Calculated properties

the gas-phase reaction SiCl2F2 → SiClF2 + Cl by a collision-limit estimate on CCSD(T)//PBE0-D3(BJ) with Lindemann falloff (remark: not checked against measurements) -> log10 of an upper bound on the rate constant in s⁻¹ (300 °C, in 100 Pa of N2) -26.9
gas-phase reaction AlH2(EtCp) → AlH + cyclo[C(CH2CH3)CHCH2CHCH] by transition-state theory on CCSD(T)//PBE0-D3(BJ) with Lindemann falloff (remark: the same calculation in ωB97M-V missed its lab check on main-group rates; a bond opens before this saddle, over an unknown barrier) -> log10 of an upper bound on the rate constant in s⁻¹ (300 °C, in 100 Pa of N2) -5.2
gas-phase reaction Al(CH3)ClI → AlClI + CH3 by a collision-limit estimate on CCSD(T)//PBE0-D3(BJ) with Lindemann falloff (remark: not checked against measurements) -> log10 of an upper bound on the rate constant in s⁻¹ (300 °C, in 100 Pa of N2) -13.7
gas-phase reaction SiCl3OCH3 → SiCl3OCH2 + H by a collision-limit estimate on ωB97M(2)//PBE0-D3(BJ) with Lindemann falloff (remark: not checked against measurements) -> log10 of an upper bound on the rate constant in s⁻¹ (300 °C, in 100 Pa of N2) -20.4
the gas-phase reaction cyclo[C(CH2CH3)CH2CH2CHCHCH] → cyclo[C(CH2CH3)CH2CHCHCHCH] + H by a collision-limit estimate on ωB97M-V//PBE0-D3(BJ) with Lindemann falloff (remark: not checked against measurements) -> log10 of an upper bound on the rate constant in s⁻¹ (300 °C, in 100 Pa of N2) -11.9
the gas-phase reaction CH3CHCHC(CH3)O → CH3CHCHCO + CH3 by a collision-limit estimate on r2SCAN-D4//PBE0-D3(BJ) with Lindemann falloff (remark: not checked against measurements) -> log10 of an upper bound on the rate constant in s⁻¹ (300 °C, in 100 Pa of N2) -9.2
the gas-phase reaction Rh(CH2CHCHCH2)Cp → RhCp + CH2CHCHCH2 by a collision-limit estimate on r2SCAN-D4//PBE0-D3(BJ) with Lindemann falloff (remark: not checked against measurements; the products need a change of spin) -> log10 of an upper bound on the rate constant in s⁻¹ (300 °C, in 100 Pa of N2) -11.2
gas-phase reaction Hf(CH3)2Cp2 → Hf(CH3)Cp2 + CH3 by a collision-limit estimate on r2SCAN-D4//PBE0-D3(BJ) with Lindemann falloff (remark: not checked against measurements) -> log10 of an upper bound on the rate constant in s⁻¹ (300 °C, in 100 Pa of N2) -5.1
the gas-phase reaction Co(EtCp)2 → Co(cyclo[C(CH2)CHCHCHCH])(EtCp) + CH3 by a collision-limit estimate on PBE0-D3(BJ) with Lindemann falloff (remark: not checked against measurements; a ground state's spin is unsure) -> log10 of an upper bound on the rate constant in s⁻¹ (300 °C, in 100 Pa of N2) -7.0
the gas-phase reaction Al(iPr-amd)(C2H5)2 → Al(iPr-amd)(C2H5) + C2H5, iPr-amd: N,N'-diisopropylacetamidinate by a collision-limit estimate on r2SCAN-D4//PBE0-D3(BJ) with Lindemann falloff (remark: not checked against measurements) -> log10 of an upper bound on the rate constant in s⁻¹ (300 °C, in 100 Pa of N2) -7.6
gas-phase reaction CH2CO → CH2 + CO by a collision-limit estimate on r2SCAN-D4//PBE0-D3(BJ) with Lindemann falloff (remark: not checked against measurements; the products need a change of spin) -> log10 of an upper bound on the rate constant in s⁻¹ (300 °C, in 100 Pa of N2) -17.9
gas-phase reaction Al(MeCp)(CH3)2 → Al(CH3)2 + MeCp by a collision-limit estimate on CCSD(T)//PBE0-D3(BJ) with Lindemann falloff (remark: not checked against measurements) -> log10 of an upper bound on the rate constant in s⁻¹ (300 °C, in 100 Pa of N2) -10.1
gas-phase reaction MoO2Cl2 → MoOCl2 + O by a collision-limit estimate on PBE0-D3(BJ) with Lindemann falloff (remark: not checked against measurements) -> log10 of an upper bound on the rate constant in s⁻¹ (300 °C, in 100 Pa of N2) -34.6
gas-phase reaction MoOF2 → MoOF + F by a collision-limit estimate on r2SCAN-D4//PBE0-D3(BJ) with Lindemann falloff (remark: not checked against measurements) -> log10 of an upper bound on the rate constant in s⁻¹ (300 °C, in 100 Pa of N2) -35.6
gas-phase reaction TiBr3 → TiBr2 + Br by a collision-limit estimate on CCSD(T)//PBE0-D3(BJ) with Lindemann falloff (remark: not checked against measurements) -> log10 of an upper bound on the rate constant in s⁻¹ (300 °C, in 100 Pa of N2) -19.8
the gas-phase reaction Al(N(CH3)2)2F → Al(N(CH3)2)F + N(CH3)2 by a collision-limit estimate on r2SCAN-D4//PBE0-D3(BJ) with Lindemann falloff (remark: not checked against measurements) -> log10 of an upper bound on the rate constant in s⁻¹ (300 °C, in 100 Pa of N2) -12.0
gas-phase reaction PtO2 → PtO + O by a collision-limit estimate on ωB97M(2)//PBE0-D3(BJ) with Lindemann falloff (remark: not checked against measurements) -> log10 of an upper bound on the rate constant in s⁻¹ (300 °C, in 100 Pa of N2) -34.8
gas-phase reaction AlH2Cp → AlH + CpH by transition-state theory on CCSD(T)//PBE0-D3(BJ) with Lindemann falloff (remark: the same calculation in ωB97M-V missed its lab check on main-group rates; a bond opens before this saddle, over an unknown barrier) -> log10 of an upper bound on the rate constant in s⁻¹ (300 °C, in 100 Pa of N2) -6.6
gas-phase reaction Al(C2H5)I2 → Al(C2H5)I + I by a collision-limit estimate on ωB97M(2)//PBE0-D3(BJ) with Lindemann falloff (remark: not checked against measurements) -> log10 of an upper bound on the rate constant in s⁻¹ (300 °C, in 100 Pa of N2) -14.1
the gas-phase reaction Al(C2H5)2F → Al(C2H5)2 + F by a collision-limit estimate on CCSD(T)//PBE0-D3(BJ) with Lindemann falloff (remark: not checked against measurements) -> log10 of an upper bound on the rate constant in s⁻¹ (300 °C, in 100 Pa of N2) -44.2
gas-phase reaction AlH2(EtCp) → AlH + EtCpH, EtCpH: 1-ethylcyclopentadiene by transition-state theory on ωB97M(2)//PBE0-D3(BJ) with Lindemann falloff (remark: the same calculation in ωB97M-V missed its lab check on main-group rates; a bond opens before this saddle, over an unknown barrier) -> log10 of an upper bound on the rate constant in s⁻¹ (300 °C, in 100 Pa of N2) -6.2
the gas-phase reaction Al(N(CH3)2)Br2 → AlBr2 + N(CH3)2 by a collision-limit estimate on ωB97M-V//PBE0-D3(BJ) with Lindemann falloff (remark: not checked against measurements) -> log10 of an upper bound on the rate constant in s⁻¹ (300 °C, in 100 Pa of N2) -15.4
the gas-phase reaction Al(N(CH3)2)2Cl → Al(N(CH3)2)2 + Cl by a collision-limit estimate on PBE0-D3(BJ) with Lindemann falloff (remark: not checked against measurements) -> log10 of an upper bound on the rate constant in s⁻¹ (300 °C, in 100 Pa of N2) -28.2
gas-phase reaction Ir(CH2CHCHCH2)Cp → Ir(CH2CHCHCH)Cp + H by a collision-limit estimate on r2SCAN-D4//PBE0-D3(BJ) with Lindemann falloff (remark: not checked against measurements) -> log10 of an upper bound on the rate constant in s⁻¹ (300 °C, in 100 Pa of N2) -18.4